Simulation summary

formula; space group; theory; remark; result
FeVO4; Pnc2, orthorhombic; DFT-r2SCAN; -; paramagnetic Curie–Weiss temperature -432 K
Ti5WC5; C2/m, monoclinic; DFT-r2SCAN; -; DOS at EF 0.40 per eV per atom
Ag2Au2Bi; C2/m; DFT-r2SCAN; -; average interband dielectric loss factor ε″ over the 800–2500 nm band 49
TiPd2Au2; C2/m, monoclinic; DFT-r2SCAN; -; "G 58.1 GPa; Young's modulus 157 GPa; Poisson's ratio 0.35; density 13.7 g/cm3; bulk modulus −V(∂P/∂V) 176 GPa; universal anisotropy index A^U 0.92"
Fr2RbCmF6; Fm-3m; DFT-r2SCAN; -; "calculated smallest direct band-gap energy Eg,dir 3.65 eV; calculated Eg (with SOC) 2.88 eV"
C17H16ClNO; P2_1, monoclinic; r²SCAN+rVV10; -; "N quadrupolar coupling constant CQ (absolute value) 3.59 MHz; highest ν_NQR(N) 2.94 MHz; electric field gradient Vzz at Cl 34.8 ×10²¹ V/m²; Cl quadrupolar asymmetry parameter ηQ 0.14; Cl quadrupolar coupling constant CQ (absolute value) 68.8 MHz; highest ν_NQR(Cl) 34.5 MHz"
BaRh2GaAs; I4mm; DFT-r2SCAN; -; "Im ε_inter at ħω = 3 eV 12; Im ε_inter at ħω = 5 eV 5.0"
Sc6RuGe2; P-62m; DFT-r2SCAN; metallic, and in good metals electrons carry most of the heat; "B/G ratio 1.83; longitudinal elastic wave velocity (vl) 5.76 km s⁻¹; transverse acoustic velocity 3.24 km s⁻¹; average sound velocity 3.60 km s⁻¹; Debye characteristic temperature 392 K; κph,min 0.91 W/m-K"